With PBEsol, we obtain for the band of the Si-O stretch of OH bonded to Si (2 modes per cell) at the reacting site after the step Ge-O-H* + Hf(NMe2)4 → Ge-O-Hf(NMe2)3* + HNMe2 (earlier: GeCl4 binds at O-H and loses Cl as HCl, then H2O replaces the grafted group's Cl with OH, releasing HCl (three times)) on α-cristobalite SiO2(101) surface with 4.9 single silanol groups per nm² (supercell cross-section 1.6 nm²) (remark: not checked against measurements; the product may have lower forms) an infrared intensity (per cell, field normal to the surface) of 13 km/mol.